First-principles data

Cs₂ZrBrCl₅ (Cm) | PET-OMAD-S (machine-learned potential) | volume per atom 31.0 Å3/atom
ScIn₂N₃ (P3̄m1) | SOGGA | computed smallest direct gap 1.205 eV